First-principles data

- interstitial carbon at the asymmetric 48.9° Σ51 boundary (1 $\bar{4}$ 0)/($\bar{1}$0 $\bar{2}$ 7) in body-centred cubic molybdenum, rank 50 among 123 sites, lowest MLIP energy first, solute density 0.81 nm⁻²: DFT (PBEsol) (remark: not checked against measurements) segregation energy from its most stable site in bulk Mo (negative if bound) -1.19 eV